Computed values

Q: What does DFT-r2SCAN give for ThCN (space group C2/m, no. 12)?
A: The formation energy from the elements is -1.2 eV/atom.